Compound  Symmetry  Case  Method  Median free path ℓ of the phonons that carry heat [nm]  Median vg (heat carriers) [km s⁻¹]  Median phonon scattering time for heat-carrying modes [ps]
Bi2ErO4Br  P4/mmm, #123  at 300 kelvin  DFT (r2SCAN)  34  2.1  16